Computed values

At the DFT-r2SCAN level, an O atom (bonded to 3 Ga; 3.87 Å from the defect) at an O vacancy (charge 0; the missing O was bonded to 1 Ga and 3 Zn; nearest metals Ga at 1.6 Å, Zn at 1.7 Å, Zn at 2.5 Å, Zn at 2.6 Å and Zn at 3.7 Å) in amorphous InGaZnO4 of low density (5.24 g/cm³) (remark: such values missed their lab check; a learned potential made the glass) shows a C_Q(¹⁷O) of 5.85 MHz and an EFG tensor asymmetry of 0.20.